First-principles data

We ran DFT-r2SCAN on Rh7Sn3 in C2/m, monoclinic and found that its shortest Rh–X distance (X in the first shell) is 2.633 Å and its distance from rhodium to the furthest atom in its first coordination sphere is 2.928 Å. We ran DFT-r2SCAN on Ru5Rh in C2/m, monoclinic and found that its shortest Rh–X distance (X in the first shell) is 2.625 Å and its distance from rhodium to the furthest atom in its first coordination sphere is 2.734 Å. When MgRh6Pt in C2/m is calculated with DFT-r2SCAN, the shortest Rh–X distance (X in the first shell) is 2.677 Å and the distance from rhodium to the furthest atom in its first coordination sphere is 2.753 Å.